Simulation summary

r2SCAN with semicore states run on a-InGaZnO (In:Ga:Zn = 1:2:1), Ga atom (bonded to 5 O at 1.85 to 2.04 Å), defect-free, quenched sample 8 (remark: such values missed their lab check; a learned potential made the glass) finished: ⁷¹Ga quadrupole coupling constant (C_Q) = 14.2 MHz
r²SCAN run on cubic TaC (Fm-3m), unsupported 2.9-nm-thick nanosheet with (100) faces, made, 13 atomic layers, 300 K, current along [001] (remark: not checked against measurements) finished: ballistic conductance per unit width = 33.8 G₀/nm, ballistic conductance normalised to cross-sectional area = 0.903 ×10¹⁵ S/m², ballistic conductance per area normalized to the bulk value = 0.959, σ/σ_bulk (same constant τ) = 0.884
LAK on r2SCAN geometries run on a-InGaZnO (In:Ga:Zn = 4:1:1), O atom (bonded to 2 In and 2 Ga; 2.93 Å from the defect) at an O vacancy with one H 2.6 Å away (charge -1; as H on metal; the missing O was bonded to 3 In and 1 Zn; the metals nearest to the vacant site are Ga at 1.7 Å, In at 1.7 Å, In at 2.5 Å, In at 2.9 Å and Zn at 3.2 Å) (remark: such values missed their lab check; a learned potential made the glass; metals trap two of the electrons, and in HSE06 such forms are almost never as stable as charge +1) finished: ¹⁷O quadrupolar coupling constant C_Q = 3.36 MHz
r2SCAN+rVV10 run on fluorinated (-111) surface of monoclinic HfO₂ with 18.3 F atoms per nm², reaction Hf* + F* + Hacnac(g) → Hf(acnac)* + HF(g) (acnac = 4-iminopent-2-en-2-olate) at a top Hf atom (originally bonded to 6 F; already out on the surface, 6.3 Å from its lattice site), in a rebuilt form of the surface, 1.31 nm² cell (remark: not checked against measurements; the surface has many rebuilt forms, and lower ones may exist; the surface is metastable, as it has a lower form) finished: reaction energy ΔE for taking up the ligand = -0.87 eV
PBEsol on rescaled r2SCAN geometries run on hexagonal TaN (P-6m2), one Cl atom captured by the N monovacancy (remark: not checked against measurements; the small cell strains the interstitial, raising its energy) finished: common logarithm of the vacancy content per matrix atom that puts half of the Cl in Cl–vacancy complexes at 100 °C = -115.0, common logarithm of the vacancy content per matrix atom that puts half of the Cl in Cl–vacancy complexes at 400 °C = -63.5, common logarithm of the vacancy content per matrix atom that puts half of the Cl in Cl–vacancy complexes at 800 °C = -39.7
PBEsol on HSE06 geometries run on baddeleyite-type HfO₂, C_O–Sn_Hf, charge -1, spin 1/2, on the O site with 4 Hf at a mean 2.20 Å, about C1 symmetry, nucleus: Hf with 6 O at 2.03 to 2.28 Å and 1 C at 2.24 Å, 2.24 Å from the atom with the most spin (remark: this charge is never the stable one) finished: site spin magnetisation (Voronoi-cell integration) = 0.035 electrons
HSE06 on r2SCAN geometries run on cubic InP (F-43m), interstitial H at the P core of the 60° perfect dislocation, Burgers vector 1/2⟨110⟩, line along ⟨110⟩, glide plane (111), core structure: glide set, with a 5/7 ring and a single period, one defect per 16.7 Å of line (remark: the same calculation in r2SCAN missed its lab check in Si; includes the potential of a charged line, which depends on the cell) finished: segregation energy to the dislocation for charge state +1, sign chosen so that positive means attraction = 1.51 eV
r²SCAN run on amorphous In-Ga-O with In:Ga = 2:1, O atom (bonded to 4 In; 2.80 Å from the defect) at an O vacancy (charge +2; the missing O was bonded to 3 In and 1 Ga; nearest metals In at 2.3 Å, Ga at 2.4 Å, In at 2.5 Å, In at 3.2 Å and Ga at 3.5 Å) (remark: such values missed their lab check; a learned potential made the glass) finished: ¹⁷O quadrupolar coupling constant C_Q = -3.58 MHz, EFG tensor asymmetry = 0.73
LAK on r2SCAN geometries run on amorphous In-Ga-Zn oxide (In:Ga:Zn = 1:3:6), Ga atom (bonded to 4 O; 3.50 Å from the defect) at an O vacancy (charge +2; the missing O was bonded to 1 In and 3 Zn; nearest metals Zn at 2.0 Å, Zn at 2.0 Å, In at 2.4 Å, Zn at 2.5 Å and Zn at 2.9 Å) (remark: such values missed their lab check; a learned potential made the glass) finished: ⁷¹Ga quadrupole coupling constant (C_Q) = -8.3 MHz
r2SCAN molecular dynamics run on bare silicon (100) with p(2×2) dimer buckling, one impact of a neutral 50 eV Xe atom, incident along the normal, on a line that passes 1.79 Å from Si at the top and 0.84 Å from Si 1.4 Å below the top, slab at 0 K, depths below the host's highest atom, negative above it (remark: one trajectory, not a mean) finished: distance from the projectile to the nearest atom at 1.3 fs = 4.14 Å, distance from the projectile to the nearest atom at 8.9 fs = 3.57 Å, distance from the projectile to the nearest atom at 16.5 fs = 3.03 Å, distance from the projectile to the nearest atom at 24.1 fs = 2.58 Å, distance from the projectile to the nearest atom at 31.9 fs = 2.27 Å, distance from the projectile to the nearest atom at 40.1 fs = 2.21 Å
HSE06-D3(BJ)//r2SCAN+rVV10 run on β-ZrF₄(100) slab, reaction Zr(acnac)* + F* + Hacnac(g) → Zr(acnac)2* + HF(g) (acnac = 4-iminopent-2-en-2-olate) at a top Zr atom (originally bonded to 6 F), 1.54 nm² cell (remark: not checked against measurements; a state may be metastable; crowded by its periodic images) finished: reaction energy ΔE for taking up the ligand = 0.31 eV
r²SCAN run on CdTe, F_Te–V_Cd, charge +1, Cs symmetry, atom: the defect's F, with 2 Cd as neighbours (remark: the structure may be metastable in r2SCAN) finished: bond angle θ(Cd-F-Cd) = 140 degrees
HSE06 (relaxed in HSE06) run on H at an interstitial site in amorphous In-Sn-Zn oxide (In:Sn:Zn = 4:1:1 at. ratio), 150-atom sample no. 5, Fermi level at the conduction band minimum, against ½H2 (remark: a learned potential made the glass; the activation energy is too high, to judge by measurements on In-Ga-Zn oxides) finished: E_form,min + E_mig (long-range), charge +1 = -0.24 eV
RPBE ΔSCF on r2SCAN+rVV10 geometries run on uncovered (110) face of tungsten, surface W atom (bonded to 10 W, and to N of the adsorbate; 0.2 Å above the adsorbate-free surface's top heavy atom) beside intact adsorbed HfCp(NMe2)3, coverage 0.88 per nm² (remark: its lab check passed, but had no case like this; partly dissociated, with a bond stretched by over 18%) finished: W 4f7/2 binding energy (referenced to the Fermi level, calibrated to one measured line) = 31.29 eV, ΔE_B(W 4f7/2) relative to the substrate line = -0.10 eV
HSE06 ΔSCF run on HfO₂/Si(001), O atom (bonded to 2 Si at 1.64 to 1.74 Å with an angle of 148°; 1.7 Å from the defect's centre; 0.2 Å into the amorphous HfO2 from the interface) at a Si dangling bond (backed by two Si and one O) (charge -1; 0.1 Å into the Si from the interface) in a stack (remark: atoms' shifts narrowly missed their lab check; one small model of the interface) finished: O 1s BE shift vs. the same atom without the defect = -0.91 eV
BEEF-vdW on rev-vdW-DF2 geometries run on bare wurtzite ZnO(10-10), ordered monolayer of the thiol C11H24OS (R-SH → RS* + H*, R = 11-hydroxyundecyl, H* on a surface anion), 4.47 molecules per nm², 3 per cell (remark: this kind of calculation missed its lab check; such changes were mostly too negative) finished: change in work function after coating, taken as the vacuum-level step with band bending neglected = -0.78 eV
optB88-vdW//rev-vdW-DF2 run on gas-to-solid reaction forming one MoSi₂(s) from MoCl₅(g) and 13/3 SiH₃Cl(g), with 7/3 SiCl₄(g) and 13/2 H₂(g) as by-products (remark: this method missed its lab check, putting depositions too far uphill) finished: ΔE_rxn (electronic) = -4.55 eV, ΔG_rxn (200 °C, each gas at 1 bar) = -5.95 eV, ΔG_rxn (300 °C, each gas at 1 bar) = -6.20 eV, ΔG_rxn (400 °C, each gas at 1 bar) = -6.46 eV
HSE06 run on rutile SnO₂ (P4₂/mnm), Os_Sn, charge +3, spin 1/2, about D2h symmetry finished: total spin population on the O atoms = 0.28 electrons, total spin population on the Os atoms = 0.67 electrons, total spin population on the Sn atoms = 0.05 electrons
r²SCAN run on amorphous Ga-Zn-O with Ga:Zn = 2:1, Ga atom (bonded to 4 O; 2.23 Å from the defect) at interstitial H (charge -1; as a hydroxyl; nearest metals Ga at 2.2 Å, Ga at 2.2 Å, Zn at 2.4 Å, Ga at 2.9 Å and Ga at 3.1 Å) (remark: such values missed their lab check; a learned potential made the glass; metals trap two of the electrons) finished: ⁷¹Ga quadrupole coupling constant (C_Q) = 15.4 MHz, EFG tensor asymmetry = 0.67
B3LYP-D4/C-PCM with no outer waters run on [Sn(C₂H₄NO₂)(OH)(H₂O)] in water, distorted seesaw, singlet, ligand bound by 1 amine N and 1 carboxyl O; ligand, in any protonation state: glycinate finished: distance from the Sn center to the coordinated carboxyl oxygen = 2.275 Å, Sn–N coordination bond length for the ligand's amine group = 2.355 Å, length of the Sn–O(H) bond = 2.090 Å, Sn–O_w bond distance = 2.758 Å
ωB97M-V//ωB97X-D3(BJ) run on insertion channel of the gas-phase SiHCl + ScBr₃ reaction leading to Sc(SiHBrCl)Br₂ (remark: this method missed its lab check on transition metals' reaction enthalpies; a species has a lower isomer; the bond is only partly broken in the product) finished: enthalpy of reaction at 298 K = -128.3 kJ mol⁻¹, ΔG_rxn (100 °C, 1 bar) = -69.2 kJ mol⁻¹, ΔG_rxn (200 °C, 1 bar) = -52.8 kJ mol⁻¹, ΔG_rxn (300 °C, 1 bar) = -36.4 kJ mol⁻¹, ΔG_rxn (400 °C, 1 bar) = -20.2 kJ mol⁻¹
rev-vdW-DF2 run on adsorbed NbCl₅ on the silicon-terminated (10-12) surface of NbSi₂ already bearing 3.3 N(CH₃)₂ per square nanometer, 1.53 nm² cell (remark: this method missed its lab check on clean surfaces; the layer rearranges into a higher form than its reference, and a lower one may exist; it may split as it lands; the search may have missed a lower arrangement of the layer) finished: ΔΔE_ads vs. clean surface (positive = weaker binding) = 1.03 eV
HSE06 run on HfSiO4 (I41/amd), F on O's site next to P on Si's site, in its lowest form at each charge (remark: the pair may not be bound; not checked against measurements) finished: (2+/0) charge transition level above the VBM = 3.85 eV, pressure dependence of the (+2/0) level above E_V, d(E_T − E_V)/dP = 2 meV/GPa, pressure coefficient of E_C − ε(+2/0) = 22 meV/GPa
HSE06 run on monoclinic ZrO₂, H_O, threefold O site, charge -1 finished: nearest-neighbor H–O distance = 2.45 Å, radial force constant of the shortest H–O pair = 1.5 eV/Å², H–O distance to the 2nd nearest O atom = 2.59 Å, bond-stretching force constant between hydrogen and its 2nd closest oxygen atom = 1.1 eV/Å², distance between H and its 3rd closest O neighbor = 2.59 Å, H–O stretching force constant for the 3rd nearest O atom = 0.8 eV/Å²